Computed values

Task: estimate the HSE06 on r2SCAN+rVV10 geometries result for wurtzite CdSe, 180° domain wall, (21-30) wall plane (IDB* domain wall, kink-to-kink distance 2½ cells, elementary step carried by the kinks already present) (remark: not checked against measurements).
Answer: wall energy 99.4 mJ/m² and barrier for the whole wall to move one step 60.4 mJ/m²

Task: estimate the DFT (r2SCAN) result for the 180° domain wall on (100) in polar orthorhombic (Pca21) HfO2 (with the tetragonal pattern kept and the polar layers in register) (remark: not checked against measurements).
Answer: wall energy 247.8 mJ/m², barrier for the whole wall to move one step (with oxygen staying in its cation tetrahedron) 116.1 mJ/m² and change in polarization across the wall (with oxygen staying in its cation tetrahedron) 104.2 μC/cm²